Q: What does DFT-r2SCAN give for K4Sn4As2SbP (space group Cm) (in the K4Pb4As2SbP lattice)?
A: The hole effective mass m_h* harmonically averaged over directions is 0.397 m_0.